According to r2SCAN+U, F4GeMn (space group Pmn2_1) has an electron density of states mass of 1.2 m_e, an effective density of conduction states at 300 K of 3.4e+19 per cm³, a distance to the next conduction band of its spin of 0.01 eV, a hole mass of 3.2 m_e, a hole density of states mass of 4.2 m_e and an effective density of valence states at 300 K of 2.2e+20 per cm³. According to r2SCAN+U, MnNbO3F (space group P21/m) has an electron density of states mass of 6.2 m_e, an effective density of conduction states at 300 K of 3.9e+20 per cm³, a distance to the next conduction band of its spin of 0.09 eV, a hole mass of 14 m_e, a hole density of states mass of 17 m_e and an effective density of valence states at 300 K of 1.7e+21 per cm³. At the r2SCAN+rVV10 level, RbCuCdS2 (space group Cmme) shows an electron density of states mass of 0.42 m_e, an effective density of conduction states at 300 K of 7e+18 per cm³, a distance to the next conduction band of 0.27 eV, a hole mass of 1.5 m_e, a hole density of states mass of 1.5 m_e and an effective density of valence states at 300 K of 4.6e+19 per cm³. At the r2SCAN+rVV10 level, Ca6N2Te3 (space group R-3c) shows an electron density of states mass of 3.9 m_e, an effective density of conduction states at 300 K of 1.9e+20 per cm³, a distance to the next conduction band of 0.00 eV, a hole mass of 0.58 m_e, a hole density of states mass of 0.64 m_e and an effective density of valence states at 300 K of 1.3e+19 per cm³. At the r²SCAN level, HNa3O2 (space group Ima2) shows an electron density of states mass of 0.43 m_e, an effective density of conduction states at 300 K of 7e+18 per cm³, a distance to the next conduction band of 3.62 eV, a hole mass of 5.5 m_e, a hole density of states mass of 20 m_e and an effective density of valence states at 300 K of 2.3e+21 per cm³. According to r2SCAN+U, CuF7Na2Ni (space group Imma) has an electron density of states mass of 3.5 m_e, an effective density of conduction states at 300 K of 1.6e+20 per cm³, a distance to the next conduction band of its spin of 0.04 eV, a distance to the conduction bottom of the other spin of 3.95 eV, a hole mass of 1.8 m_e and a hole density of states mass of 1.1 m_e. At the r²SCAN level, MnPaSeS2 (space group P21/m) shows an electron density of states mass of 13 m_e, an effective density of conduction states at 300 K of 1.1e+21 per cm³, a distance to the next conduction band of its spin of 0.00 eV, a hole mass of 2.9 m_e, a hole density of states mass of 2.8 m_e and an effective density of valence states at 300 K of 1.1e+20 per cm³. According to r2SCAN+rVV10, Cl8PbPu2 (space group C2/m) has an electron density of states mass of 21 m_e, an effective density of conduction states at 300 K of 2.4e+21 per cm³, a distance to the next conduction band of its spin of 0.03 eV, a hole density of states mass of 23 m_e, an effective density of valence states at 300 K of 2.7e+21 per cm³ and a distance to the next valence band of its spin of 0.04 eV. At the r2SCAN+U+rVV10 level, C4H8CrO5 (space group C2/c) shows an electron density of states mass of 8.9 m_e, an effective density of conduction states at 300 K of 6.6e+20 per cm³, a distance to the next conduction band of its spin of 0.00 eV, a hole mass of 34 m_e, a hole density of states mass of 15 m_e and an effective density of valence states at 300 K of 1.5e+21 per cm³. According to r²SCAN, Ba3S7Ti2 (space group I4/mmm) has an electron density of states mass of 0.74 m_e, an effective density of conduction states at 300 K of 1.6e+19 per cm³, a distance to the next conduction band of 0.02 eV, a hole mass of 0.96 m_e, a hole density of states mass of 2.2 m_e and an effective density of valence states at 300 K of 8.5e+19 per cm³. At the r²SCAN level, Li3Nd2PmSe6 (space group C2/m) shows an electron density of states mass of 1.1 m_e, an effective density of conduction states at 300 K of 3e+19 per cm³, a distance to the next conduction band of 0.55 eV, a hole mass of 0.74 m_e, a hole density of states mass of 1.4 m_e and an effective density of valence states at 300 K of 4.3e+19 per cm³. At the r2SCAN+rVV10 level, C14H12ClCuN2O4 (space group C2/c) shows an electron density of states mass of 5.8 m_e, an effective density of conduction states at 300 K of 3.5e+20 per cm³, a distance to the next conduction band of 0.00 eV, a hole density of states mass of 30 m_e, an effective density of valence states at 300 K of 4.1e+21 per cm³ and a distance to the next valence band of 0.00 eV. At the r2SCAN+rVV10 level, CsAuI6 (space group P-1) shows an electron density of states mass of 2.4 m_e, an effective density of conduction states at 300 K of 9.2e+19 per cm³, a distance to the next conduction band of 0.79 eV, a hole mass of 1.5 m_e, a hole density of states mass of 1.8 m_e and an effective density of valence states at 300 K of 6.2e+19 per cm³. At the r²SCAN level, Mg5SnO4(BO3)2 (space group C2/m) shows an electron density of states mass of 0.46 m_e, an effective density of conduction states at 300 K of 7.9e+18 per cm³, a distance to the next conduction band of 0.81 eV, a hole mass of 20 m_e, a hole density of states mass of 13 m_e and an effective density of valence states at 300 K of 1.1e+21 per cm³. At the r²SCAN level, AgBeCsF4 (space group P2_1/m) shows an electron density of states mass of 0.70 m_e, an effective density of conduction states at 300 K of 1.5e+19 per cm³, a distance to the next conduction band of 3.02 eV, a hole mass of 3.3 m_e, a hole density of states mass of 14 m_e and an effective density of valence states at 300 K of 1.3e+21 per cm³. According to r2SCAN+U, Cr2NaO8Th (space group I-4m2) has an electron density of states mass of 9.9 m_e, an effective density of conduction states at 300 K of 7.8e+20 per cm³, a distance to the next conduction band of its spin of 0.06 eV, a hole mass of 9.0 m_e, a hole density of states mass of 7.3 m_e and an effective density of valence states at 300 K of 4.9e+20 per cm³. At the r²SCAN level, F8OsRb2 (space group Imm2) shows an electron density of states mass of 12 m_e, an effective density of conduction states at 300 K of 1e+21 per cm³, a distance to the next conduction band of 0.02 eV, a hole mass of 13 m_e, a hole density of states mass of 14 m_e and an effective density of valence states at 300 K of 1.3e+21 per cm³. According to r²SCAN, Fr4KF5 (space group I4/m) has an electron density of states mass of 0.36 m_e, an effective density of conduction states at 300 K of 5.5e+18 per cm³, a distance to the next conduction band of 1.88 eV, a hole mass of 2.5 m_e, a hole density of states mass of 6.3 m_e and an effective density of valence states at 300 K of 3.9e+20 per cm³. According to r²SCAN, BaZnO2 (space group Pna21) has an electron density of states mass of 0.38 m_e, an effective density of conduction states at 300 K of 5.9e+18 per cm³, a distance to the next conduction band of 1.40 eV, a hole mass of 6.1 m_e, a hole density of states mass of 12 m_e and an effective density of valence states at 300 K of 1e+21 per cm³. At the r2SCAN+rVV10 level, LaBiS3 (space group P21/m) shows an electron density of states mass of 1.3 m_e, an effective density of conduction states at 300 K of 3.7e+19 per cm³, a distance to the next conduction band of 0.22 eV, a hole mass of 1.3 m_e, a hole density of states mass of 3.1 m_e and an effective density of valence states at 300 K of 1.3e+20 per cm³. At the r2SCAN+U level, Ca2MnO6Sb (space group P2_1/m) shows an electron density of states mass of 3.0 m_e, an effective density of conduction states at 300 K of 1.3e+20 per cm³, a distance to the next conduction band of its spin of 1.60 eV, a hole mass of 3.8 m_e, a hole density of states mass of 4.0 m_e and an effective density of valence states at 300 K of 2e+20 per cm³. According to r2SCAN+rVV10, Cl8KTl2U (space group P2/m) has an electron density of states mass of 8.5 m_e, an effective density of conduction states at 300 K of 6.3e+20 per cm³, a distance to the next conduction band of its spin of 0.00 eV, a distance to the conduction bottom of the other spin of 0.30 eV, a hole mass of 7.5 m_e and a hole density of states mass of 6.9 m_e. According to r2SCAN+U, CrLaO6Se (space group P-31c) has an electron density of states mass of 4.5 m_e, an effective density of conduction states at 300 K of 2.4e+20 per cm³, a distance to the next conduction band of its spin of 0.06 eV, a hole mass of 14 m_e, a hole density of states mass of 12 m_e and an effective density of valence states at 300 K of 1.1e+21 per cm³. According to r2SCAN+U+rVV10, Cl4K2Ni (space group I4/mmm) has an electron density of states mass of 4.4 m_e, an effective density of conduction states at 300 K of 2.3e+20 per cm³, a distance to the next conduction band of its spin of 0.35 eV, a hole mass of 3.1 m_e, a hole density of states mass of 3.2 m_e and an effective density of valence states at 300 K of 1.4e+20 per cm³.